Simulation summary

With HSE06 ΔSCF, we obtain for an O atom (bonded to 3 Hf at 2.06 to 2.11 Å; 5.3 Å into the amorphous HfO2 from the interface) in a stack of model 2 of an amorphous HfO₂ film on amorphous SiO₂ (remark: atoms' shifts narrowly missed their lab check; one small model of the interface) an O 1s core-level shift with respect to the mean binding energy in the a-HfO₂ interior of 0.02 eV.

With r2SCAN ΔSCF, we obtain for antimony at the gallium position (SbGa) in monoclinic Ga₂O₃ (charge +2, on the Ga site with 6 O at 1.94 to 2.07 Å, atom: O with 2 Ga at 1.89 to 2.03 Å and 1 Sb at 1.97 Å, 2.0 Å from the defect) (remark: such values missed their lab check) an O 1s BE shift referenced to the same crystallographic site in the pristine host of 1.57 eV, an O 1s XPS chemical shift vs. the mean of all oxygen sites in the defect-free crystal of 1.35 eV, an O 1s initial-state CLS vs. the equivalent site in defect-free bulk of 1.67 eV and a final-state contribution to the O 1s core-level shift relative to the same site in the perfect crystal of -0.10 eV.

With r2SCAN ΔSCF on HSE06 geometries, we obtain for an O atom (bonded to 4 Al at 1.75 to 2.28 Å; 2.1 Å from the defect's centre; 5.5 Å into the amorphous Al2O3 from the interface) at an O vacancy (charge +2; 4.4 Å into the amorphous Al2O3 from the interface) in a stack of amorphous Al2O3 on amorphous SiO2 (remark: atoms' shifts narrowly missed their lab check; one small model of the interface; includes a wider rearrangement of the stack; not converged with the cell's size) a core-level shift (CLS) of O 1s from its mean binding energy inside the pristine (defect-free) amorphous Al₂O₃ of 0.89 eV.

Calculations on an O atom (of a hydroxyl; neighbours Ga at 2.12 Å (which has 6 O), In at 2.18 Å (6 O), In at 2.33 Å (6 O); H at 0.978 Å; 0.98 Å from the defect) at interstitial H (charge +1; as a hydroxyl; nearest metals In at 2.6 Å, In at 2.8 Å, Ga at 2.8 Å, In at 2.9 Å and Ga at 3.1 Å) in amorphous In-Ga-Zn oxide (In:Ga:Zn = 2:1:1) with r2SCAN ΔSCF (remark: a learned potential made the glass; without the cell's charged background, about 0.2 eV higher per unit of positive charge) yield an EB(O 1s) − ⟨EB(O 1s, defect-free film)⟩ of 2.07 eV.

With HSE06 ΔSCF on r2SCAN geometries, we obtain for an O atom (neighbours In at 2.09 Å (which has 5 O), In at 2.13 Å (6 O), In at 2.27 Å (6 O), Zn at 2.30 Å (5 O)) in amorphous In-Zn oxide (In:Zn = 1:2) (defect-free, quenched sample 2) (remark: not checked against measurements; a learned potential made the glass) an EB(O 1s) − ⟨EB(O 1s, defect-free film)⟩ of 0.00 eV.

With r2SCAN ΔSCF on r2SCAN+rVV10 geometries, we obtain for an O atom (in C5H3F6O2; bonded to H and C; donating an H bond to O) of reacted hexafluoroacetylacetone (enol) (turned into C5H3F6O2 (with H from the slab, on Si)) on Si(111) slab with every first-layer Si singly terminated by H (θ = 0.87 nm⁻²) (remark: not checked against measurements; other products may be lower) a core-level O 1s binding-energy shift (relative to O bonded to H and C in gaseous Hhfac) of -2.22 eV, an initial-state part of the O 1s shift (relative to O bonded to H and C in gaseous Hhfac) of -1.13 eV and a final-state (screening) part of the O 1s shift (relative to O bonded to H and C in gaseous Hhfac) of -1.09 eV.

Calculations on an O atom (bonded to 2 Si at 1.63 to 1.64 Å with an angle of 148°; 5.5 Å into the amorphous SiO2 from the interface at the Si face (0001) of 4H-SiC) in a stack of SiO₂ on 4H-SiC(0001) and (000-1) with PBEsol ΔSCF on HSE06 geometries (remark: atoms' shifts narrowly missed their lab check; one small model of the interface) yield an O 1s core-level shift with respect to the mean binding energy in the a-SiO₂ interior of 0.10 eV, an O 1s binding energy shift without final-state screening, measured from the average line inside the amorphous SiO₂ of 0.18 eV and a final-state contribution to the O 1s core-level shift relative to the mean line inside the amorphous SiO₂ of -0.08 eV.

With LAK ΔSCF on r2SCAN geometries, we obtain for an O atom (neighbours Ga at 1.88 Å (which has 5 O), Ga at 1.89 Å (4 O), Ga at 1.90 Å (4 O); 3.65 Å from the defect) at an O vacancy holding one H (charge +1; as H on metal; the missing O was bonded to 2 Ga and 1 Zn; nearest metals Ga at 1.9 Å, Ga at 2.0 Å, Ga at 3.2 Å, Ga at 3.3 Å and Zn at 3.5 Å) in a-Ga-Zn-O (cation ratio Ga:Zn = 5:1) (remark: not checked against measurements; a learned potential made the glass; without the cell's charged background, about 0.2 eV higher per unit of positive charge) an EB(O 1s) − ⟨EB(O 1s, defect-free film)⟩ of 0.26 eV.

With HSE06 ΔSCF on r2SCAN geometries, we obtain for an O atom (neighbours Zn at 1.91 Å (which has 4 O), In at 2.06 Å (5 O), In at 2.10 Å (5 O); 2.82 Å from the defect) at interstitial H (charge -1; as H on metal; nearest metals Zn at 1.6 Å, In at 2.0 Å, Ga at 2.9 Å, Ga at 3.1 Å and In at 3.3 Å) in amorphous InGaZnO₄ with a low mass density of 5.24 g cm⁻³ (remark: not checked against measurements; a learned potential made the glass; usually not the lowest form at this charge; without the cell's charged background, about 0.2 eV higher per unit of positive charge) an EB(O 1s) − ⟨EB(O 1s, defect-free film)⟩ of -1.52 eV.

With HSE06 ΔSCF on r2SCAN+rVV10 geometries, we obtain for an O atom (in C2F3O2; bonded to C, and to Al of the surface) of the adsorbed product of the step OH* + CF3COOH → O2CCF3* + H2O on hydroxylated α-Al₂O₃(0001) surface with 15.3 bridging OH groups per nm² (θ = 0.73 nm⁻²) (remark: not checked against measurements; the product may have lower forms) a chemical shift ΔEb of the oxygen 1s binding energy relative to oxygen bonded to carbon in CF₃COOH vapour of -2.81 eV.

With r2SCAN ΔSCF, we obtain for an O atom (of a hydroxyl; neighbours Zn at 2.01 Å (which has 4 O), Ga at 2.19 Å (5 O), In at 2.21 Å (6 O); H at 0.980 Å; 0.98 Å from the defect) at interstitial H (charge +1; as a hydroxyl; nearest metals Zn at 2.3 Å, In at 2.3 Å, Zn at 2.4 Å, Ga at 2.7 Å and Zn at 3.0 Å) in amorphous In-Ga-Zn oxide (In:Ga:Zn = 2:1:3) (remark: a learned potential made the glass; without the cell's charged background, about 0.2 eV higher per unit of positive charge) an EB(O 1s) − ⟨EB(O 1s, defect-free film)⟩ of 1.66 eV.

Calculations on an O atom (bonded to H and C, and to Si of the surface) of intact adsorbed EtOH on clean CoSi₂(111) surface with Si–Co–Si trilayer termination (θ = 0.91 nm⁻²) with r2SCAN ΔSCF on r2SCAN+rVV10 geometries (remark: not checked against measurements) yield a core-level O 1s binding-energy shift (relative to O bonded to H and C in gaseous EtOH, after adding the adsorbate-free surface's work function) of 0.68 eV, an initial-state part of the O 1s shift (relative to O bonded to H and C in gaseous EtOH, after adding the adsorbate-free surface's work function) of 3.91 eV and a final-state (screening) part of the O 1s shift (relative to O bonded to H and C in gaseous EtOH, after adding the adsorbate-free surface's work function) of -3.23 eV.

Calculations on an O atom (bonded to P and In of the surface; one of 2 alike) of reacted O3 (split into 3 × O (on In and P)) on bare InP(110) (coverage 0.68 per nm²) with HSE06 ΔSCF on r2SCAN+rVV10 geometries (remark: not checked against measurements; other products may be lower) yield an O 1s core-electron binding energy shift (ΔCEBE) relative to O bound to O in an isolated O₃ molecule of -6.28 eV.

With HSE06 ΔSCF on r2SCAN geometries, we obtain for the O atom (of those within 4 Å) whose 1s level changes most at an O vacancy holding one H (charge -1; with two electrons trapped on metals) in amorphous In-Ga-Zn oxide (In:Ga:Zn = 1:3:6) (remark: not checked against measurements; a learned potential made the glass; without the cell's charged background, about 0.2 eV higher per unit of positive charge; some sites may ionize in a larger cell; some sites aren't minima in HSE06; some sites include a lasting rearrangement of the glass; most sites are probably less stable than at charge +1) an average O 1s binding energy shift of 12 sites with respect to the O average in the defect-free film of -0.47 eV, a XPS binding-energy shift of O 1s from the oxygen average in the defect-free film (lowest value among 12 sites) of -1.17 eV and a maximum ΔEB(O 1s) over 12 sites, referenced to the mean for O in the defect-free film of 0.20 eV.

With r2SCAN ΔSCF, we obtain for an O atom (neighbours In at 2.07 Å (which has 6 O), In at 2.10 Å (6 O), In at 2.10 Å (5 O); 2.62 Å from the defect) at interstitial H (charge -1; as H on metal; nearest metals In at 1.8 Å, In at 2.1 Å, In at 3.1 Å, In at 3.5 Å and In at 3.7 Å) in a-In-Ga-O (cation ratio In:Ga = 3:1) (remark: not checked against measurements; a learned potential made the glass; usually not the lowest form at this charge; without the cell's charged background, about 0.2 eV higher per unit of positive charge) an EB(O 1s) − ⟨EB(O 1s, defect-free film)⟩ of -0.75 eV.

Calculations on an O atom (in C4H13HfN2O; bonded to H and Hf) of the adsorbed product of the step O-Hf(NMe2)3* + H2O → O-Hf(NMe2)2(OH)* + HNMe2 (earlier: Hf(NMe2)4 binds at O-H and loses NMe2 as HNMe2) on hydroxylated monoclinic HfO2(-111), with 2.3 terminal OH and 2.3 bridging OH per nm² (coverage 0.76 per nm²) with PBEsol ΔSCF on r2SCAN+rVV10 geometries (remark: not checked against measurements; the product may have lower forms) yield a XPS chemical shift of O 1s vs. O bonded to 2 H in H₂O(g) of -3.17 eV.

Calculations on an O atom (bonded to 2 Si at 1.63 to 1.65 Å with an angle of 132°; 3.3 Å from the defect's centre; 1.8 Å into the amorphous SiO2 from the interface) at an O vacancy (charge 0; 0.3 Å into the Si0.75Ge0.25 from the interface) in a stack of SiO₂/Si₀.₇₅Ge₀.₂₅(001) strained to Si with r2SCAN ΔSCF on HSE06 geometries (remark: atoms' shifts narrowly missed their lab check; one small model of the interface; the alloy is an ordered stand-in) yield a core-level shift (CLS) of O 1s from its mean binding energy inside the pristine (defect-free) amorphous SiO₂ of -0.76 eV.

Calculations on the oxygen–hydrogen complex (Oᵢ–Hᵢ) in ordered Hf₀.₅Zr₀.₅O₂ in Pc (polar orthorhombic phase, Hf and Zr in alternate (001) planes, charge -1, on the O site with 2 Hf at 2.04 to 2.14 Å and 1 Zr at 2.17 Å, atom: O with 2 Hf at 2.05 to 2.07 Å, 1 Zr at 2.18 Å and 5 O at 2.35 to 2.65 Å, part of the defect) with r2SCAN ΔSCF (remark: such values missed their lab check) yield an O 1s XPS chemical shift vs. the mean of all oxygen sites in the defect-free crystal of -0.92 eV, an initial-state term of ΔEB(O 1s) (reference: mean over O sites in the perfect lattice) of -0.91 eV and a final-state contribution to the O 1s core-level shift relative to the average over O sites in the perfect crystal of -0.01 eV.

Calculations on F on O's site next to a vacancy of O in wurtzite ZnO in P63mc (charge +1, atom: O with 4 Zn at 1.93 to 2.00 Å, 3.1 Å from the defect) with r2SCAN ΔSCF (remark: such values missed their lab check) yield a ΔBE(O 1s) vs. defect-free bulk of 0.44 eV, an initial-state component of the oxygen 1s XPS chemical shift, referenced to the defect-free host of 0.54 eV and a screening contribution to the O 1s binding-energy shift with respect to the pristine crystal of -0.10 eV.

Calculations on an O atom (bonded to 1 H at 0.97 Å, 1 Si at 1.65 Å and 1 In at 2.30 Å; bonded to the added H; 1.0 Å into the amorphous SiO2 from the interface) at interstitial H (charge +1; 1.8 Å into the amorphous SiO2 from the interface) in a stack of a-SiO₂ on a-InGaZnO₄ with HSE06 ΔSCF (remark: atoms' shifts narrowly missed their lab check; one small model of the interface; includes a wider rearrangement of the stack) yield an O 1s core-level shift relative to the same atom in the defect-free structure of 3.15 eV.

With HSE06 ΔSCF on r2SCAN geometries, we obtain for an O atom (neighbours Ga at 1.83 Å (which has 4 O), Ga at 1.87 Å (5 O), Ga at 1.96 Å (5 O)) in amorphous oxide with a metal composition of In:Ga:Zn = 1:3:2 (quenched, defect-free, sample ID 1) (remark: not checked against measurements; a learned potential made the glass) an EB(O 1s) − ⟨EB(O 1s, defect-free film)⟩ of -0.08 eV.

Calculations on an O atom (bonded to 2 Zr at 2.06 to 2.23 Å and 2 Hf at 2.26 to 2.35 Å; 2.2 Å from the defect's centre; 2.4 Å into the orthorhombic Hf0.5Zr0.5O2 from the interface) at an O vacancy (charge +1; spin moment 1 μB; 3.0 Å into the orthorhombic Hf0.5Zr0.5O2 from the interface) in a stack of o-Hf₀.₅Zr₀.₅O₂(100) on a-SiO₂ with PBEsol ΔSCF on HSE06 geometries (remark: atoms' shifts narrowly missed their lab check; one small model of the interface; the alloy is an ordered stand-in; the mean of any spin-split line) yield a core-level O 1s binding-energy shift (relative to the mean line inside the orthorhombic Hf0.5Zr0.5O2 without the defect) of 0.37 eV.

Calculations on zinc at the titanium position (ZnTi) in rutile TiO₂ (charge 0, atom: O with 1 O at 1.48 Å and 3 Ti at 2.08 to 2.22 Å, 4.3 Å from the defect) with HSE06 ΔSCF on r2SCAN geometries (remark: such values missed their lab check) yield a ΔBE(O 1s) vs. defect-free bulk of 2.73 eV.

Calculations on an O atom (neighbours Ga at 1.83 Å (which has 5 O), Ga at 1.93 Å (5 O), In at 2.15 Å (5 O); 1.93 Å from the defect) at an O vacancy holding one H (charge -1; as H on metal; the missing O was bonded to 1 In and 2 Ga; nearest metals Ga at 1.6 Å, Ga at 2.2 Å, In at 2.5 Å, Ga at 2.7 Å and Ga at 3.5 Å) in amorphous In-Ga-Zn oxide (In:Ga:Zn = 2:3:1) with HSE06 ΔSCF on r2SCAN geometries (remark: not checked against measurements; a learned potential made the glass; it may ionize in a larger cell; metals trap two of the electrons, and in HSE06 such forms are almost never as stable as charge +1; without the cell's charged background, about 0.2 eV higher per unit of positive charge) yield an EB(O 1s) − ⟨EB(O 1s, defect-free film)⟩ of -0.72 eV.